At the hybrid DFT (HSE06) level, LiCr4Rh(CO)20(C2HNF2)3(CN)F2 (space group P1, #1) shows a calculated minimum vertical gap between the valence and conduction bands of 1.93 eV.
According to hybrid DFT (HSE06), CuNbF8 (space group C2/m) has a calculated minimum vertical gap between the valence and conduction bands of 3.87 eV and a calculated SOC-corrected band gap of 3.84 eV.